First-principles data

compound & space group & method & remark & energy of mixing from RhMoO5 and RhWO5 in the Pmma structure [meV/atom] \\
\hline
MoO$_{10}$Rh$_2$W & Pmm2, no. 25 & DFT-PBEsol & doubtful: the cell and its end members may not have kept one structure & -1.195 \\